Relaxed structures from a DFT study of F on Te's site in CdTe (F-43m)

They can include metastable forms, forms that only their symmetry keeps from distorting, and reference structures, such as a clean host or a free molecule. Many lattices were held, and may come from another functional. Learned potentials proposed many of the starting structures, and made any amorphous part.

A supercell with the defect (32 Cd, 1 F and 31 Te atoms, charge +1), relaxed in r2SCAN:
64
Lattice="0 0 13.1147 0 13.1149 0 -13.1149 0 0" pbc="T T T"
Cd -9.784 3.293 0.002
Cd -3.263 3.347 0.017
Cd -9.8 9.818 0.023
Cd -3.095 9.77 0.186
Te -4.953 1.677 1.594
Te -8.196 4.961 1.64
Te -1.638 4.964 1.642
Te -11.488 8.19 1.603
F -1.633 10.568 1.641
Te -8.191 11.48 1.643
Te -11.443 1.666 1.681
Te -4.898 8.192 1.68
Cd -0.177 9.764 3.099
Cd -6.617 3.294 3.28
Cd -0.025 3.336 3.255
Cd -3.33 6.519 3.328
Cd -9.865 6.58 3.287
Cd -6.594 9.814 3.259
Cd -9.85 13.063 3.305
Cd -3.649 0.357 3.637
Te -11.606 11.41 4.788
Te -8.211 1.606 4.922
Te -11.474 4.908 4.921
Te -8.209 8.197 4.927
Te -1.675 8.191 4.905
Te -1.599 1.666 4.952
Te -4.948 4.873 4.954
Te -4.945 11.422 4.953
Cd -13.108 6.581 6.528
Cd -9.901 9.857 6.493
Cd -13.09 13.063 6.545
Cd -9.838 3.269 6.557
Cd -3.277 3.293 6.611
Cd -6.573 6.563 6.569
Cd -3.256 9.818 6.593
Cd -6.592 13.097 6.589
Te -11.473 1.605 8.183
Te -4.917 1.609 8.214
Te -8.196 4.902 8.198
Te -1.639 4.961 8.198
Te -11.468 8.197 8.185
Te -4.921 8.199 8.21
Te -8.194 11.419 8.2
Te -1.637 11.48 8.204
Cd -6.563 3.27 9.832
Cd 0 3.294 9.777
Cd -9.826 6.563 9.821
Cd -0.021 9.813 9.8
Cd -9.805 13.097 9.802
Cd -3.317 13.063 9.85
Cd -3.286 6.584 9.859
Cd -6.497 9.856 9.897
Te -1.686 1.677 11.441
Te -11.441 4.872 11.447
Te -11.44 11.421 11.448
Te -8.181 1.609 11.477
Te -4.922 4.917 11.472
Te -8.183 8.198 11.473
Te -1.601 8.192 11.496
Te -4.781 11.401 11.614
Cd -12.756 0.357 12.744
Cd -13.067 6.519 13.063
Cd -6.534 6.584 13.108
Cd -6.545 13.064 13.078

A supercell with the defect (32 Cd, 1 F and 31 Te atoms, charge +1), relaxed in HSE06:
64
Lattice="0 0 13.1147 0 13.1149 0 -13.1149 0 0" pbc="T T T"
Cd -3.263 3.345 0.018
Cd -9.804 9.821 0.019
Cd -3.098 9.757 0.174
Te -4.955 1.678 1.598
Te -8.196 4.956 1.64
Te -1.64 4.963 1.642
Te -11.481 8.185 1.602
F -1.62 10.539 1.631
Te -8.193 11.478 1.642
Te -11.443 1.671 1.679
Te -4.902 8.191 1.68
Cd -0.166 9.752 3.107
Cd -6.618 3.296 3.284
Cd -0.025 3.337 3.256
Cd -3.33 6.522 3.328
Cd -9.86 6.576 3.286
Cd -6.591 9.817 3.262
Cd -9.851 13.063 3.301
Cd -3.646 0.354 3.635
Te -11.603 11.411 4.792
Te -8.216 1.609 4.921
Te -11.476 4.913 4.92
Te -8.208 8.197 4.925
Te -1.676 8.19 4.909
Te -1.602 1.669 4.951
Te -4.948 4.876 4.953
Te -4.951 11.431 4.958
Cd -13.11 6.579 6.534
Cd -9.9 9.853 6.495
Cd -13.095 13.062 6.544
Cd -9.841 3.274 6.556
Cd -3.282 3.294 6.612
Cd -6.574 6.564 6.571
Cd -3.261 9.821 6.59
Cd -6.599 13.104 6.595
Te -11.476 1.608 8.179
Te -4.918 1.611 8.217
Te -8.197 4.904 8.199
Te -1.64 4.956 8.197
Te -11.47 8.197 8.186
Te -4.921 8.2 8.21
Te -8.195 11.418 8.2
Te -1.639 11.478 8.203
Cd -13.112 3.296 9.777
Cd -6.561 3.274 9.835
Cd -9.825 6.564 9.822
Cd -0.017 9.818 9.803
Cd -9.8 13.104 9.795
Cd -3.286 6.58 9.855
Cd -6.498 9.852 9.897
Cd -3.313 13.064 9.85
Te -1.683 1.68 11.441
Te -11.442 4.876 11.447
Te -11.436 11.431 11.442
Te -8.178 1.61 11.477
Te -4.92 4.92 11.475
Te -8.184 8.199 11.474
Te -1.598 8.187 11.488
Te -4.784 11.404 11.611
Cd -12.758 0.356 12.748
Cd -9.782 3.294 13.113
Cd -13.068 6.52 13.066
Cd -6.537 6.583 13.111
Cd -6.545 13.063 13.083

A supercell with the defect (32 Cd, 1 F and 31 Te atoms, charge +1), relaxed in PBEsol:
64
Lattice="0 0 13.1147 0 13.1149 0 -13.1149 0 0" pbc="T T T"
Cd -3.264 3.354 0.015
Cd -9.8 9.833 0.013
Cd -3.115 9.69 0.165
Te -4.968 1.698 1.595
Te -8.196 4.957 1.64
Te -1.638 4.968 1.641
Te -11.462 8.171 1.589
F -1.634 10.4 1.646
Te -8.19 11.484 1.642
Te -11.43 1.684 1.676
Te -4.922 8.175 1.696
Cd -0.155 9.682 3.124
Cd -6.627 3.299 3.289
Cd -0.024 3.342 3.254
Cd -3.333 6.513 3.332
Cd -9.853 6.576 3.287
Cd -6.597 9.828 3.268
Cd -9.858 13.061 3.3
Cd -3.694 0.414 3.679
Te -11.606 11.4 4.788
Te -8.222 1.609 4.922
Te -11.474 4.917 4.92
Te -8.208 8.2 4.928
Te -1.69 8.171 4.931
Te -1.601 1.685 4.964
Te -4.954 4.874 4.959
Te -4.961 11.441 4.969
Cd -13.106 6.576 6.541
Cd -9.899 9.859 6.495
Cd -13.094 13.06 6.536
Cd -9.84 3.279 6.554
Cd -3.286 3.298 6.618
Cd -6.575 6.568 6.571
Cd -3.265 9.832 6.595
Cd -6.603 13.113 6.6
Te -11.472 1.609 8.172
Te -4.918 1.613 8.224
Te -8.196 4.907 8.198
Te -1.639 4.957 8.198
Te -11.466 8.2 8.186
Te -4.922 8.203 8.21
Te -8.194 11.422 8.2
Te -1.638 11.484 8.204
Cd -9.794 -0.001 9.791
Cd -13.106 3.299 9.768
Cd -6.56 3.281 9.834
Cd -9.823 6.568 9.819
Cd -3.285 6.583 9.847
Cd -0.011 9.829 9.798
Cd -6.498 9.858 9.896
Cd -3.315 13.063 9.857
Te -1.683 1.697 11.427
Te -11.435 4.874 11.44
Te -11.425 11.443 11.434
Te -8.17 1.614 11.476
Te -4.921 4.929 11.472
Te -8.184 8.203 11.472
Te -1.584 8.175 11.472
Te -4.779 11.391 11.615
Cd -12.717 0.41 12.703
Cd -9.776 3.298 13.108
Cd -13.063 6.514 13.061
Cd -6.547 6.583 13.109
Cd -6.537 13.062 13.079

A supercell with the defect (32 Cd, 1 F and 31 Te atoms, charge +1), relaxed in RPBE:
64
Lattice="0 0 13.1147 0 13.1149 0 -13.1149 0 0" pbc="T T T"
Cd -9.803 3.277 0.019
Cd -3.26 3.345 0.021
Cd -9.8 9.81 0.034
Cd -3.082 9.859 0.198
Te -4.933 1.649 1.582
Te -8.196 4.959 1.641
Te -1.637 4.97 1.642
Te -11.514 8.213 1.621
F -1.635 10.851 1.644
Te -8.187 11.48 1.644
Te -11.461 1.638 1.691
Te -4.872 8.212 1.662
Cd -0.19 9.855 3.089
Cd -6.598 3.276 3.263
Cd -0.029 3.329 3.251
Cd -3.331 6.527 3.329
Cd -9.877 6.582 3.285
Cd -6.59 9.801 3.252
Cd -9.837 13.066 3.313
Cd -3.555 0.248 3.54
Te -11.593 11.418 4.801
Te -8.2 1.609 4.923
Te -1.59 1.637 4.932
Te -11.475 4.899 4.92
Te -4.939 4.865 4.945
Te -8.208 8.191 4.925
Te -1.659 8.214 4.88
Te -4.927 11.402 4.937
Cd -13.11 6.583 6.517
Cd -9.895 9.853 6.5
Cd -9.834 3.266 6.56
Cd -3.259 3.277 6.591
Cd -6.566 6.554 6.561
Cd -3.246 9.811 6.594
Cd -13.082 13.067 6.556
Cd -6.574 13.083 6.57
Te -11.472 1.608 8.195
Te -4.918 1.612 8.199
Te -8.196 4.905 8.198
Te -1.638 4.959 8.198
Te -11.47 8.19 8.186
Te -4.918 8.192 8.207
Te -8.194 11.423 8.2
Te -1.635 11.48 8.207
Cd -6.567 3.263 9.827
Cd -0.017 3.275 9.796
Cd -9.834 6.554 9.828
Cd -0.028 9.801 9.803
Cd -9.824 13.083 9.821
Cd -3.329 13.067 9.839
Cd -3.284 6.585 9.869
Cd -6.505 9.845 9.889
Te -8.195 1.612 11.476
Te -1.698 1.649 11.46
Te -11.45 4.865 11.455
Te -4.923 4.908 11.471
Te -8.187 8.191 11.476
Te -1.618 8.213 11.522
Te -11.457 11.4 11.466
Te -4.794 11.405 11.6
Cd -12.85 0.253 12.836
Cd -13.066 6.527 13.064
Cd -6.525 6.585 13.11
Cd -6.555 13.068 13.066
